Crystal	Space group	Theory	Remark	Energy of mixing from BiIn3S6 and SbIn3S6 in the P21/m structure [meV/atom]
BiSbIn6S12	Pm, No. 6	revTPSS	doubtful: it includes the strain energy of another functional's geometry	-0.317